DFT results

[Ba(NH3)(OH)(H2O)6]⁺(aq), distorted square antiprismatic, singlet by B3LYP-D4/C-PCM with no outer waters -> r(Ba–NH₃) 2.903 Å, bond length R(Ba–OH) 2.782 Å, shortest Ba–O(water) distance 2.796 Å, max. barium–water bond length r(Ba–O_w) 2.928 Å